Calculated properties

DFT (r2SCAN) predicts that PtTaSi (Pnma, no. 62) has an imaginary part of the dielectric constant due to interband transitions at 3 eV of 15 and an imaginary part of the dielectric constant due to interband transitions at 5 eV of 11.

DFT (r2SCAN) predicts that Pd8As2Te (C2/m, no. 12) has an imaginary part of the dielectric constant due to interband transitions at 3 eV of 12 and an imaginary part of the dielectric constant due to interband transitions at 5 eV of 6.2.

DFT (r2SCAN) gives ZrCu3Se4 (Amm2, no. 38) an imaginary part of the dielectric constant due to interband transitions at 3 eV of 5.4 and an imaginary part of the dielectric constant due to interband transitions at 5 eV of 6.2.

DFT (r2SCAN) gives ordered Hf0.75Zr0.25Pd3 (P4/mmm, no. 123) an imaginary part of the dielectric constant due to interband transitions at 0.5 eV of 1.9, an imaginary part of the dielectric constant due to interband transitions at 0.75 eV of 2.4, an imaginary part of the dielectric constant due to interband transitions at 1 eV of 8.6, an imaginary part of the dielectric constant due to interband transitions at 1.25 eV of 13, an imaginary part of the dielectric constant due to interband transitions at 1.5 eV of 16 and an imaginary part of the dielectric constant due to interband transitions at 2 eV of 31.

DFT (r2SCAN) predicts that Au2Ba3 (P-3m1, no. 164) has an imaginary part of the dielectric constant due to interband transitions at 3 eV of 3.2 and an imaginary part of the dielectric constant due to interband transitions at 5 eV of 5.4.

DFT (r2SCAN) gives LaAuZn2Ge (I4mm) an imaginary part of the dielectric constant due to interband transitions at 0.5 eV of 25, an imaginary part of the dielectric constant due to interband transitions at 0.75 eV of 22, an imaginary part of the dielectric constant due to interband transitions at 1 eV of 15, an imaginary part of the dielectric constant due to interband transitions at 1.25 eV of 16, an imaginary part of the dielectric constant due to interband transitions at 1.5 eV of 25 and an imaginary part of the dielectric constant due to interband transitions at 2 eV of 23.

DFT (r2SCAN) gives AuTh3C (Cmcm, no. 63) an imaginary part of the dielectric constant due to interband transitions at 3 eV of 11 and an imaginary part of the dielectric constant due to interband transitions at 5 eV of 5.7.

r²SCAN+U predicts that PtCuO2 (Pmmm, no. 47) has an imaginary part of the dielectric constant due to interband transitions at 0.5 eV of 13, an imaginary part of the dielectric constant due to interband transitions at 0.75 eV of 6.2, an imaginary part of the dielectric constant due to interband transitions at 1 eV of 2.7, an imaginary part of the dielectric constant due to interband transitions at 1.25 eV of 9.0, an imaginary part of the dielectric constant due to interband transitions at 1.5 eV of 4.4 and an imaginary part of the dielectric constant due to interband transitions at 2 eV of 6.0.

DFT (r2SCAN) predicts that ordered Hf0.5Ti1.5N (C2/m, no. 12) has an imaginary part of the dielectric constant due to interband transitions at 0.5 eV of 58, an imaginary part of the dielectric constant due to interband transitions at 0.75 eV of 38, an imaginary part of the dielectric constant due to interband transitions at 1 eV of 32, an imaginary part of the dielectric constant due to interband transitions at 1.25 eV of 26, an imaginary part of the dielectric constant due to interband transitions at 1.5 eV of 22 and an imaginary part of the dielectric constant due to interband transitions at 2 eV of 19.

DFT (r2SCAN) gives ZnPt2CaSr (Imm2, no. 44) an imaginary part of the dielectric constant due to interband transitions at 3 eV of 8.6 and an imaginary part of the dielectric constant due to interband transitions at 5 eV of 6.0.

DFT (r2SCAN) predicts that Pd2AgZn3 (P4/mmm) has an imaginary part of the dielectric constant due to interband transitions at 0.5 eV of 67, an imaginary part of the dielectric constant due to interband transitions at 0.75 eV of 36, an imaginary part of the dielectric constant due to interband transitions at 1 eV of 19, an imaginary part of the dielectric constant due to interband transitions at 1.25 eV of 9.9, an imaginary part of the dielectric constant due to interband transitions at 1.5 eV of 6.8 and an imaginary part of the dielectric constant due to interband transitions at 2 eV of 4.7.

DFT (r2SCAN) predicts that SnGaCu (R-3m, no. 166) has an imaginary part of the dielectric constant due to interband transitions at 3 eV of 7.2 and an imaginary part of the dielectric constant due to interband transitions at 5 eV of 5.5.

DFT (r2SCAN) gives ZnPd8Ca3 (R3m, no. 160) an imaginary part of the dielectric constant due to interband transitions at 0.5 eV of 76, an imaginary part of the dielectric constant due to interband transitions at 0.75 eV of 52, an imaginary part of the dielectric constant due to interband transitions at 1 eV of 39, an imaginary part of the dielectric constant due to interband transitions at 1.25 eV of 39, an imaginary part of the dielectric constant due to interband transitions at 1.5 eV of 27 and an imaginary part of the dielectric constant due to interband transitions at 2 eV of 15.

DFT (r2SCAN) gives Nb4MoRu (P4/mmm) an imaginary part of the dielectric constant due to interband transitions at 3 eV of 22 and an imaginary part of the dielectric constant due to interband transitions at 5 eV of 17.

DFT (r2SCAN) predicts that IrRhLaGe2 (P4/nmm, no. 129) has an imaginary part of the dielectric constant due to interband transitions at 3 eV of 12 and an imaginary part of the dielectric constant due to interband transitions at 5 eV of 9.6.

DFT (r2SCAN) predicts that In4Pd3RhBa2 (P-4m2, no. 115) has an imaginary part of the dielectric constant due to interband transitions at 0.5 eV of 89, an imaginary part of the dielectric constant due to interband transitions at 0.75 eV of 46, an imaginary part of the dielectric constant due to interband transitions at 1 eV of 36, an imaginary part of the dielectric constant due to interband transitions at 1.25 eV of 26, an imaginary part of the dielectric constant due to interband transitions at 1.5 eV of 19 and an imaginary part of the dielectric constant due to interband transitions at 2 eV of 11.

r²SCAN+rVV10 gives BiCu (Pmma, no. 51) an imaginary part of the dielectric constant due to interband transitions at 0.5 eV of 33, an imaginary part of the dielectric constant due to interband transitions at 0.75 eV of 29, an imaginary part of the dielectric constant due to interband transitions at 1 eV of 33, an imaginary part of the dielectric constant due to interband transitions at 1.25 eV of 32, an imaginary part of the dielectric constant due to interband transitions at 1.5 eV of 29 and an imaginary part of the dielectric constant due to interband transitions at 2 eV of 18.

DFT (r2SCAN) predicts that Rh4La2LiP3 (P-4m2, no. 115) has an imaginary part of the dielectric constant due to interband transitions at 3 eV of 15 and an imaginary part of the dielectric constant due to interband transitions at 5 eV of 8.5.

DFT (r2SCAN) gives In5AgO8 (F-43m, no. 216) an imaginary part of the dielectric constant due to interband transitions at 3 eV of 1.0 and an imaginary part of the dielectric constant due to interband transitions at 5 eV of 1.9.

DFT (r2SCAN) predicts that Ga7AuCa2 (P-4m2, no. 115) has an imaginary part of the dielectric constant due to interband transitions at 0.5 eV of 31, an imaginary part of the dielectric constant due to interband transitions at 0.75 eV of 32, an imaginary part of the dielectric constant due to interband transitions at 1 eV of 25, an imaginary part of the dielectric constant due to interband transitions at 1.25 eV of 28, an imaginary part of the dielectric constant due to interband transitions at 1.5 eV of 24 and an imaginary part of the dielectric constant due to interband transitions at 2 eV of 27.

DFT (r2SCAN) predicts that FeWTi2 (P4/mmm, no. 123) has an imaginary part of the dielectric constant due to interband transitions at 3 eV of 19 and an imaginary part of the dielectric constant due to interband transitions at 5 eV of 13.

DFT (r2SCAN) predicts that Zr6CP2 (C2/m, no. 12) has an imaginary part of the dielectric constant due to interband transitions at 3 eV of 14 and an imaginary part of the dielectric constant due to interband transitions at 5 eV of 11.

DFT (r2SCAN) gives NiMoV (P4/nmm, no. 129) an imaginary part of the dielectric constant due to interband transitions at 3 eV of 25 and an imaginary part of the dielectric constant due to interband transitions at 5 eV of 12.

DFT (r2SCAN) predicts that Zn4Rh5Nb (P4/mmm, no. 123) has an imaginary part of the dielectric constant due to interband transitions at 3 eV of 15 and an imaginary part of the dielectric constant due to interband transitions at 5 eV of 8.2.

DFT (r2SCAN) predicts that PtY (Cmcm, no. 63) has an imaginary part of the dielectric constant due to interband transitions at 3 eV of 13 and an imaginary part of the dielectric constant due to interband transitions at 5 eV of 7.8.

DFT (r2SCAN) predicts that SrIrGe2 (Cmcm) has an imaginary part of the dielectric constant due to interband transitions at 3 eV of 7.1 and an imaginary part of the dielectric constant due to interband transitions at 5 eV of 5.9.

DFT (r2SCAN) gives Ir2Ca (P6_3/mmc, no. 194) an imaginary part of the dielectric constant due to interband transitions at 3 eV of 13 and an imaginary part of the dielectric constant due to interband transitions at 5 eV of 6.5.

DFT (r2SCAN) predicts that Ba2Zn2GeSi (P4mm) has an imaginary part of the dielectric constant due to interband transitions at 0.5 eV of 14, an imaginary part of the dielectric constant due to interband transitions at 0.75 eV of 10, an imaginary part of the dielectric constant due to interband transitions at 1 eV of 7.9, an imaginary part of the dielectric constant due to interband transitions at 1.25 eV of 8.4, an imaginary part of the dielectric constant due to interband transitions at 1.5 eV of 11 and an imaginary part of the dielectric constant due to interband transitions at 2 eV of 24.

DFT (r2SCAN) predicts that Al9Ru2 (P2_1/c, no. 14) has an imaginary part of the dielectric constant due to interband transitions at 3 eV of 20 and an imaginary part of the dielectric constant due to interband transitions at 5 eV of 11.

DFT (r2SCAN) predicts that Sc3CuGa3 (C2/m) has an imaginary part of the dielectric constant due to interband transitions at 0.5 eV of 49, an imaginary part of the dielectric constant due to interband transitions at 0.75 eV of 52, an imaginary part of the dielectric constant due to interband transitions at 1 eV of 40, an imaginary part of the dielectric constant due to interband transitions at 1.25 eV of 29, an imaginary part of the dielectric constant due to interband transitions at 1.5 eV of 23 and an imaginary part of the dielectric constant due to interband transitions at 2 eV of 14.

DFT (r2SCAN) gives InRhTi2 (P4/mmm, no. 123) an imaginary part of the dielectric constant due to interband transitions at 3 eV of 18 and an imaginary part of the dielectric constant due to interband transitions at 5 eV of 15.

DFT (r2SCAN) gives Nd2InGe2 (P4/mbm) an imaginary part of the dielectric constant due to interband transitions at 3 eV of 19 and an imaginary part of the dielectric constant due to interband transitions at 5 eV of 8.1.